Computed values

Crystal, Space group, Functional, Result
CsBiSe2, R3m, r2SCAN shifted to the HSE06 gap + spin-orbit coupling, refractive index perpendicular to the c axis at 589 nm 3.88; refractive index for 589 nm light polarised parallel to the c-axis 3.39
Na2HAsO4, "P21, No. 4", r2SCAN shifted to the HSE06 gap, b-axis refractive index at 589 nm 1.57; refractive index at 589 nm in a direction 31° from the a axis 1.57; 589 nm refractive index for polarization 56° off the c-axis 1.64
ZnWN2, "P63/mmc, No. 194", r2SCAN shifted to the HSE06 gap, refractive index perpendicular to the c axis at 589 nm 3.88; refractive index for 589 nm light polarised parallel to the c-axis 3.09
Na4SnSi2Se6, "C2, No. 5", r2SCAN shifted to the HSE06 gap, "RI (λ = 589 nm, ⊥ ab plane) 2.61; b-axis refractive index at 589 nm 2.78; index of refraction for a-polarized light (589 nm) 2.79"
La6MoO12, "R-3, No. 148", r2SCAN shifted to the HSE06 gap, refractive index perpendicular to the c axis at 589 nm 2.20; refractive index for 589 nm light polarised parallel to the c-axis 2.14
CsZnRuF6, "Imma, No. 74", r2SCAN shifted to the HSE06 gap, index of refraction for a-polarized light (589 nm) 1.59; b-axis refractive index at 589 nm 1.64; refractive index for 589 nm light polarised parallel to the c-axis 1.59
La4AsN2Te2, "C2/m, No. 12", r2SCAN+rVV10 shifted to the HSE06 gap, "RI (λ = 589 nm, ⊥ ab plane) 2.40; b-axis refractive index at 589 nm 2.69; index of refraction for a-polarized light (589 nm) 3.06"
Na4P2Se6, C2/m, r2SCAN+rVV10 shifted to the HSE06 gap, "RI (λ = 589 nm, ⊥ ab plane) 2.19; index of refraction for a-polarized light (589 nm) 2.37; b-axis refractive index at 589 nm 2.45"
RaAg2GeS4, "I-42m, No. 121", r2SCAN shifted to the HSE06 gap, refractive index perpendicular to the c axis at 589 nm 2.59; refractive index for 589 nm light polarised parallel to the c-axis 2.40
Ca3Ce2HfN6, "C2/m, No. 12", r2SCAN shifted to the HSE06 gap, "RI (λ = 589 nm, ⊥ ab plane) 2.90; index of refraction for a-polarized light (589 nm) 3.39; b-axis refractive index at 589 nm 3.40"
C21H13N3O2, "P-1, No. 2", r2SCAN+rVV10 shifted to the HSE06 gap, refractive index at 589 nm in a direction 32° from the a axis 1.71; refractive index at 589 nm in a direction 42° from the b axis 2.15; 589 nm refractive index for polarization 12° off the c-axis 2.39
CdInCrO4, "Imma, No. 74", r2SCAN+U shifted to the HSE06 gap, index of refraction for a-polarized light (589 nm) 2.09; b-axis refractive index at 589 nm 2.11; refractive index for 589 nm light polarised parallel to the c-axis 2.09
cadmium diphosphate, "P-1, No. 2", r2SCAN shifted to the HSE06 gap, 589 nm index of refraction with vibration direction nearly normal to (001) 1.72; refractive index at 589 nm in a direction 10° from the b axis 1.74; refractive index at 589 nm in a direction 20° from the a axis 1.74
ZnCo3F8, "C222, No. 21", r2SCAN+U shifted to the HSE06 gap, index of refraction for a-polarized light (589 nm) 1.48; b-axis refractive index at 589 nm 1.51; refractive index for 589 nm light polarised parallel to the c-axis 1.52
RbC6HO4Cl2·2H2O, "P21/c, No. 14", r2SCAN+rVV10 shifted to the HSE06 gap, 589 nm refractive index for polarization 52° off the c-axis 1.89; refractive index at 589 nm in a direction 26° from the a axis 2.35; b-axis refractive index at 589 nm 2.81
Mo2OCl8, "C2/m, No. 12", r2SCAN+U+rVV10 shifted to the HSE06 gap, 589 nm refractive index for polarization 29° off the c-axis 1.40; refractive index at 589 nm in a direction 20° from the a axis 2.53; b-axis refractive index at 589 nm 3.28
LaSmCr2O8, "I-4m2, No. 119", r2SCAN+U shifted to the HSE06 gap, refractive index perpendicular to the c axis at 589 nm 2.07; refractive index for 589 nm light polarised parallel to the c-axis 2.19
AuScS2, "P2/c, No. 13", r2SCAN shifted to the HSE06 gap, "b-axis refractive index at 589 nm 2.84; RI (λ = 589 nm, ⊥ ab plane) 2.92; index of refraction for a-polarized light (589 nm) 3.17"
Ba3FeUSe6, "R-3c, No. 167", r2SCAN+rVV10 shifted to the HSE06 gap, refractive index perpendicular to the c axis at 589 nm 2.60; refractive index for 589 nm light polarised parallel to the c-axis 3.64
C10H10N2O3, P21, r2SCAN+rVV10 shifted to the HSE06 gap, b-axis refractive index at 589 nm 1.68; refractive index at 589 nm in a direction 4° from the a axis 1.70; 589 nm index of refraction with vibration direction nearly normal to (001) 1.94
CsHgRhCl6, "P312, No. 149", r2SCAN+rVV10 shifted to the HSE06 gap, refractive index perpendicular to the c axis at 589 nm 1.92; refractive index for 589 nm light polarised parallel to the c-axis 1.85
AlSnO3, P-31m, r2SCAN shifted to the HSE06 gap, refractive index perpendicular to the c axis at 589 nm 1.87; refractive index for 589 nm light polarised parallel to the c-axis 2.08
β-indium(II) selenide, -, r2SCAN+rVV10 shifted to the HSE06 gap, refractive index perpendicular to the c axis at 589 nm 2.95; refractive index for 589 nm light polarised parallel to the c-axis 3.05
Rb3Na(SeO3)2, P-3m1, r2SCAN shifted to the HSE06 gap, refractive index perpendicular to the c axis at 589 nm 1.71; refractive index for 589 nm light polarised parallel to the c-axis 1.61